Calculated properties

crystal	case	functional	remark	result
bilayer of ZrSSe (Se-Zr-S from the bottom) on GaSe with its upper layer shifted 7/12 of the cell's long diagonal from AbbA AbC stacking	sites lettered bottom to top, anions in capitals, strained to a common lattice, AbbA BcA at 1/3	r²SCAN+rVV10	not checked against measurements	relative energy (AbbA BcA stacking taken as zero) 17.66 meV per unit cell; vertical distance between the nearest atomic planes of adjacent layers 3.306 Å; potential step (top vacuum minus bottom vacuum) 43.9 mV
a bilayer of PtSSe (Se-Pt-S from the bottom) on GaS in AbbA CaB stacking	sites lettered from the bottom, anions in capitals, strained to a common lattice	HSE06-D3(BJ) on r²SCAN+rVV10 geometries	not checked against measurements; sensitive to the layer spacing, which this method didn't relax	relative energy (AbbA BcA stacking taken as zero) -6.80 meV per unit cell
GaSe-supported SnSSe layer (S-Sn-Se bottom to top) in AbbA CaB registry	bottom-up stacking notation, uppercase anions, strained into a commensurate 1×1 cell	LDA	not checked against measurements	relative energy (AbbA BcA stacking taken as zero) 13.15 meV per unit cell; vertical distance between the nearest atomic planes of adjacent layers 2.937 Å; potential step (top vacuum minus bottom vacuum) 224.1 mV; in-plane rigid-layer mode frequency 15.8 cm^-1; layer-breathing phonon frequency with the layers treated as rigid 26.7 cm^-1
a parallel bilayer of CdI2-type ZnBr2 on GaSe with its upper layer shifted 7/12 of the cell's long diagonal from AbbA AbC stacking	sites lettered from the bottom, anions in capitals, strained to a common lattice, AbbA BcA is at 1/3	r²SCAN+rVV10	not checked against measurements	relative energy (AbbA BcA stacking taken as zero) 8.18 meV per unit cell; vertical distance between the nearest atomic planes of adjacent layers 3.378 Å; potential step (top vacuum minus bottom vacuum) 77.4 mV
bilayer of HfSSe (S-Hf-Se from the bottom) on GaSe midway between AbbA BcA and AbbA CaB stacking	bottom-up stacking notation, uppercase anions, strained into a commensurate 1×1 cell	LDA	not checked against measurements	relative energy (AbbA BcA stacking taken as zero) 21.51 meV per unit cell; vertical distance between the nearest atomic planes of adjacent layers 3.113 Å; potential step (top vacuum minus bottom vacuum) -100.0 mV